Calculated properties

Ti3GaC (Pm-3m) | DFT-r2SCAN | density of electronic states g(E) within roughly 0.2 eV on either side of the Fermi level: 0.574 states/eV per atom | Hill shear modulus: 105.1 GPa | E_VRH: 259.9 GPa | elastic tensor component C11: 348.1 GPa | elastic tensor component C12: 72.33 GPa | elastic tensor component C44: 87.54 GPa